According to r²SCAN, an O atom (bonded to 2 In and 1 Ga; 2.59 Å from the defect) at interstitial H (charge -1; as a hydroxyl; nearest metals Ga at 2.4 Å, In at 2.5 Å, Zn at 2.5 Å, In at 2.8 Å and In at 2.8 Å) in a-InGaZnO$_4$ cooled at a rate of 270 × 10¹² K/s (remark: not checked against measurements; a learned potential made the glass; metals trap two of the electrons, and in HSE06 such forms are almost never as stable as charge +1; includes a lasting rearrangement of the glass; without the cell's charged background, about 0.2 eV higher per unit of positive charge; with the core hole its sign may differ) has an initial-state O 1s binding-energy shift (relative to its element's mean in the defect-free film) of 0.20 eV and an initial-state O 1s binding-energy shift (relative to the same atom without the defect) of -0.27 eV.